Computed values

According to LAK, Pb2Ti2O5 (P4/mmm) has a DOS within ~0.2 eV of E_F of 0.268 states/eV per atom.
At the DFT-r2SCAN level, Pt5Ag3 (Amm2) (+1% biaxial strain in the (001) plane, other dimensions held) shows a DOS within ~0.2 eV of E_F of 0.774 states/eV per atom, a strain energy per atom of 4.360 meV/atom and a mean in-plane stress (negative in compression) of 4.238 GPa.
According to DFT-PBEsol, the manganese nitride Mn2N (Pnnm, orthorhombic) (+2% biaxial strain in the (001) plane) has a DOS within ~0.2 eV of E_F of 0.754 states/eV per atom, a spin polarisation near the Fermi level of 3.46 %, a maximum local spin moment of 1.740 Bohr magnetons, a strain energy per atom of 8.481 meV/atom and a mean in-plane stress (negative in compression) of 7.462 GPa. In experiments on unstrained Mn2N (orthorhombic, Pbcn), the ordered moment is 1.6 μB (for Mn, 120 K).
According to DFT-PBEsol, Hf2MoSiC4 (P3m1) has a DOS within ~0.2 eV of E_F of 0.354 states/eV per atom.
At the DFT-PBEsol level, the hafnium titanium molybdenum sulfide HfTiMoS6 (R3, rhombohedral) shows a DOS within ~0.2 eV of E_F of 0.504 states/eV per atom, a spin polarisation near the Fermi level of 35.73 % and a maximum local spin moment of 1.250 Bohr magnetons.
At the LAK level, Hf4CN (Cmmm) shows a DOS within ~0.2 eV of E_F of 0.381 states/eV per atom.
According to DFT-PBEsol, PdSi (Pm-3m) (at 3 GPa) (remark: doubtful: two programs disagree under PBEsol) has a DOS within ~0.2 eV of E_F of 0.322 states/eV per atom, an average Fermi velocity of 9.542 10⁵ m/s and a H − H(Pnma) of 253.5 meV/atom.
According to DFT-PBEsol, the hafnium cadmium carbide Hf3CdC (Cmcm, orthorhombic) (on the lattice of Hf3AlC) has a DOS within ~0.2 eV of E_F of 0.583 states/eV per atom.